{"formula": "Pt2Cu2Ge", "sg": "R-3m", "xc": "DFT-r2SCAN", "field gradient Vzz (Pt) [×10²¹ V/m²]": -13.1, "field gradient's asymmetry (Pt)": 0.00}
{"formula": "1:2 ordered perovskite barium magnesium niobate", "case": "lanthanum on the barium site (La_{Ba}), 1a site (0, 0, 0), most favorable growth conditions for the defect", "xc": "r2SCAN with HSE06 band edges", "remark": "further charges may be stable", "formation energy with Fermi level in mid gap [eV]": -1.40}
{"formula": "La3AlO", "sg": "Pm-3m, no. 221", "xc": "r2SCAN+rVV10", "colour CIELAB (b*)": -1, "colour CIELAB (C*)": 5}
{"formula": "Mg2Rh5BeB2", "sg": "P4/mbm, no. 127", "xc": "r2SCAN + spin-orbit coupling", "remark": "The undoped crystal's own electrons and holes change the coefficient by 10 μV/K or more up to 10²¹ per cm³ at 300 K, up to 10²¹ at 600 K and up to 10²¹ at 900 K, and the second set's often at heavier doping and lower temperature too. Those values hang on the overlap, and on giving electrons and holes the same relaxation time. r2SCAN can close a real gap", "undoped Seebeck coefficient (a, 300 K) [μV/K]": -7, "undoped Seebeck coefficient (a, 600 K) [μV/K]": -9, "undoped Seebeck coefficient (a, 900 K) [μV/K]": -7, "undoped Seebeck coefficient (c, 300 K) [μV/K]": 5}
{"formula": "4H-SiC with an a-Al0.7Hf0.3ON0.43 overlayer", "xc": "DFT-r2SCAN", "remark": "a learned potential made the glass", "insulator density [g/cm³]": 5.503, "insulator's optical permittivity": 3.869}
{"formula": "BaP8", "sg": "P-1", "case": "electrons", "xc": "r2SCAN + spin-orbit coupling", "remark": "The undoped crystal's own electrons and holes change the coefficient by 10 μV/K or more up to 10¹⁸ per cm³ at 900 K, and the second set's often at heavier doping and lower temperature too. Those values hang on the gap, and on giving electrons and holes the same relaxation time. r2SCAN usually makes a gap too narrow. HSE06 gives these bands a gap of 1.44 eV", "Seebeck coefficient at 300 K (doping 1e+21 per cm³) [μV/K]": -39}
{"formula": "Nb3Cr", "sg": "R-3m, no. 166", "xc": "DFT-r2SCAN", "universal anisotropy index": 0.39}
{"formula": "Hf6IrGa2", "sg": "P-62m", "case": "193Ir Mössbauer spectrum", "xc": "DFT-r2SCAN", "quadrupole splitting (Ir) [mm/s]": 7.78, "field gradient Vzz (Ir) [×10²¹ V/m²]": 50.4, "field gradient's asymmetry (Ir)": 0.00}
{"formula": "Cu2AuPSe4", "sg": "I-42m", "xc": "DFT-r2SCAN", "field gradient Vzz (Au) [×10²¹ V/m²]": 15.6, "field gradient's asymmetry (Au)": 0.00}
{"formula": "YAuSe2", "sg": "Ama2", "case": "197Au Mössbauer spectrum", "xc": "DFT-r2SCAN", "quadrupole splitting (Au) [mm/s]": -3.24, "field gradient Vzz (Au) [×10²¹ V/m²]": -28.7, "field gradient's asymmetry (Au)": 0.64}
{"formula": "Fe2CoPt3", "sg": "Cmmm, no. 65", "xc": "r2SCAN + spin-orbit coupling", "magnetic anisotropy energy [meV per magnetic atom]": 1.6}
{"formula": "SrCoNi2", "sg": "R-3m, no. 166", "xc": "r2SCAN + spin-orbit coupling", "magnetic anisotropy constant [MJ/m³]": -0.80, "magnetic anisotropy energy [meV per magnetic atom]": -0.12}
{"formula": "interface of GaN with In0.25Al0.75N grown on ZnO(0001)", "xc": "HSE06 + spin-orbit coupling", "remark": "this method failed a lab check: barrier for holes", "hole barrier from the first layer into the second [eV]": 0.377}
{"formula": "Ti2RhAuAl2", "sg": "P-6m2, no. 187", "case": "Au-197 Moessbauer spectrometry", "xc": "DFT-r2SCAN", "quadrupole splitting (Au) [mm/s]": 2.65, "field gradient Vzz (Au) [×10²¹ V/m²]": 24.9, "field gradient's asymmetry (Au)": 0.05}
{"formula": "Cr2Ni9Sb", "sg": "P4/mmm, no. 123", "xc": "r2SCAN + spin-orbit coupling", "orbital moments (spins along c, Cr) [μB]": 0.009, "orbital moments (spins along a, Cr) [μB]": 0.006}
{"formula": "La3CuGeS7", "sg": "P63, no. 173", "case": "copper-on-lanthanum antisite (Cu_{La})", "xc": "DFT-HSE06", "remark": "further charges may be stable", "transition level above valence band (0/-1) [eV]": 0.60, "transition level below conduction band (0/-1) [eV]": 2.10}
{"formula": "Y4IrAl3", "sg": "Pmm2", "xc": "DFT-r2SCAN", "field gradient Vzz (Ir) [×10²¹ V/m²]": 22.6, "field gradient's asymmetry (Ir)": 0.78, "quadrupole coupling size (Ir) [MHz]": 446, "highest NQR line (Ir) [MHz]": 245}
{"formula": "VCoIr2", "sg": "P4/mmm, no. 123", "xc": "DFT-r2SCAN", "Curie Weiss temperature [K]": -138, "magnon bandwidth [meV]": 279}
{"formula": "BaSr3Ir", "sg": "Cmcm, no. 63", "xc": "r2SCAN+rVV10", "field gradient Vzz (Ba) [×10²¹ V/m²]": 2.32, "field gradient's asymmetry (Ba)": 0.25, "quadrupole coupling size (Ba) [MHz]": 13.2, "highest NQR line (Ba) [MHz]": 6.68, "field gradient Vzz (Ir) [×10²¹ V/m²]": 10.4, "field gradient's asymmetry (Ir)": 0.95}
{"formula": "Ba5ReN5", "sg": "C2/m, no. 12", "xc": "r2SCAN+rVV10", "nearest neighbours (Re–N) [Å]": 1.82, "nearest neighbours (Ba–N) [Å]": 2.63}
{"formula": "ordered Hg0.5Cd0.5Se", "sg": "P-4m2, no. 115", "xc": "r2SCAN+rVV10", "field gradient Vzz (Hg) [×10²¹ V/m²]": -0.51, "field gradient's asymmetry (Hg)": 0.00, "quadrupole coupling size (Hg) [MHz]": 4.76, "highest NQR line (Hg) [MHz]": 2.38}
{"formula": "Ag2SnF6", "sg": "P42/mnm, no. 136", "xc": "r2SCAN + spin-orbit coupling", "remark": "The undoped crystal's own electrons and holes change the coefficient by 10 μV/K or more up to 10¹⁸ per cm³ at 900 K, and the second set's often at heavier doping and lower temperature too. Those values hang on the gap, and on giving electrons and holes the same relaxation time. r2SCAN usually makes a gap too narrow. HSE06 gives these bands a gap of 3.17 eV; The holes are so heavy that they may hop rather than move in bands, which the calculation assumes", "undoped Seebeck coefficient (a, 900 K) [μV/K]": -828, "undoped Seebeck coefficient (c, 900 K) [μV/K]": -910}
{"formula": "Pd3VSe4", "sg": "P-43m, no. 215", "xc": "DFT-r2SCAN", "Curie temperature [K]": 64, "mean field temperature [K]": 75, "Curie Weiss temperature [K]": 75, "magnon bandwidth [meV]": 54, "spin wave stiffness [meV Å²]": 425, "exchange stiffness [pJ/m]": 0.79}
{"formula": "P63/mmc MoS2(0001)/P63mc AlN(0001)A", "xc": "r2SCAN+rVV10 with HSE06 band edges", "valence offset (film less substrate) [eV]": 2.96, "conduction offset (film less substrate) [eV]": -1.24}
{"formula": "Sr4PS2", "sg": "Cmcm, no. 63", "xc": "DFT-HSE06", "computed band gap [eV]": 0.63}
{"formula": "SrCa2Zn", "sg": "Cmcm, no. 63", "xc": "DFT-r2SCAN", "quadrupole coupling size (Ca) [MHz]": 0.918, "highest NQR line (Ca) [MHz]": 0.187, "field gradient Vzz (Zn) [×10²¹ V/m²]": -3.33, "field gradient's asymmetry (Zn)": 0.47, "quadrupole coupling size (Zn) [MHz]": 9.82, "highest NQR line (Zn) [MHz]": 2.83}
{"formula": "Zn2Sn2As3N", "sg": "C2, no. 5", "xc": "DFT-r2SCAN", "rms displacement at 298 K (As, a) [Å]": 0.092, "rms displacement at 298 K (As, b) [Å]": 0.088, "rms displacement at 298 K (As, c) [Å]": 0.088, "rms displacement at 298 K (N, a) [Å]": 0.084, "rms displacement at 298 K (N, b) [Å]": 0.087, "rms displacement at 298 K (N, c) [Å]": 0.088}
{"formula": "Ba2YInSe5", "sg": "Cmc21, no. 36", "xc": "HSE06 + spin-orbit coupling", "undoped Seebeck coefficient (900 K) [μV/K]": -750}
{"formula": "V3Sn contact on InGaAs2(001)", "xc": "r2SCAN with HSE06 band edges", "remark": "this method failed its lab check", "electron barrier [eV]": -0.01}
{"formula": "PdAuZnAl", "sg": "P4mm, no. 99", "case": "Au-197 Moessbauer spectrometry", "xc": "DFT-r2SCAN", "quadrupole splitting (Au) [mm/s]": -0.55, "field gradient Vzz (Au) [×10²¹ V/m²]": -5.19, "field gradient's asymmetry (Au)": 0.00}
{"formula": "CaMn5O7", "sg": "P21/m, no. 11", "xc": "r2SCAN+U", "formation energy [eV/atom]": -2.20}
{"formula": "Hf2Rh4Pt2B", "sg": "I4/mmm, no. 139", "xc": "DFT-r2SCAN", "field gradient Vzz (Pt) [×10²¹ V/m²]": -8.00, "field gradient's asymmetry (Pt)": 0.00}